Na2CS3 (space group C2/c), neutral Li interstitial, 36-atom cell, from the pure elements / r²SCAN / formation energy -0.64 eV
rhombohedral Ga₇P₆Sb (space group R3m, rhombohedral), neutral V_P (site 4 of 6), simulation box of 42 atoms / r2SCAN+D3(BJ) (remark: doubtful) / net spin moment of the cell 1 μB / largest spin moment on one atom 0.118 μB
Cu₂P, thin (111)-oriented layer, thickness t ≈ 12 Å / PBEsol / density of states within about 0.2 eV of the Fermi level 0.439 states/eV per atom
monoclinic Ba₂SO₅ (space group C2, monoclinic) / r²SCAN / hole mass (harmonic mean over directions) 2.053 m_e
monoclinic HfMoSb₄(010) surface (space group Cm, monoclinic), 9.0 Å slab / PBEsol / work function 4.43 eV
monoclinic MgCd₃Te₄(010) surface (space group Cm, monoclinic), 4.6 Å slab / r²SCAN / ionization potential 5.93 eV
NbVO5 (space group P4/nmm), (100) surface, 13.5 Å film / SevenNet-l3i5+D3(BJ) (machine-learned potential) / surface energy 0.73 J/m²
hexagonal IrZnIn₂ (space group P6₃/mmc, hexagonal), neutral Neᵢ, 32-atom supercell, referenced to the pure elements / AM05 (remark: doubtful: it includes the strain energy of another functional's geometry) / formation energy 2.48 eV